DFT results

Y₂Pd₂Pt₄B [I4/mmm] by DFT (r2SCAN) → bare Drude plasma energy 3.37 eV, smallest principal Drude plasma energy ħω_p 3.17 eV, lowest bulk plasmon energy 12.27 eV, total solar absorptance of an opaque surface 45 %, fraction of daylight transmitted by a 10-nm-thick film 18 %, width of the energy range where the principal components of Re ε differ in sign 0.00 eV